Calculated properties

Calculations on a surface Hf atom (bonded to 6 O, and to N of the adsorbate; 0.8 Å below the adsorbate-free surface's top heavy atom; one of 2 alike) beside intact adsorbed Hf(NEtMe)4 on clean monoclinic HfO2(-111) slab (coverage 0.76 per nm²) with HSE06 ΔSCF on r2SCAN+rVV10 geometries (remark: its lab check passed, but had no case like this; less sure for a transition metal in a compound) yield a Hf 4f7/2 binding energy shift relative to the substrate peak of -0.24 eV.